First-principles data

## SrAu3Ga2 (P6/mmm)
hybrid DFT (HSE06) results
remark: doubtful
N(E) within ~0.4 eV of EF: 0.362 states/eV per atom